compound & case & theory & shortest nonbonded F···Mo distance between adsorbate F and surface Mo [angstrom] & maximum change in C–F bond length upon adsorption [angstrom] \\
\hline
octafluorocyclobutane adsorbed on Mo(110), with half a layer of O in threefold hollows (2×1) & adsorbed without dissociation, 0.89/nm² & r2SCAN+rVV10 & 3.05 & 0.014 \\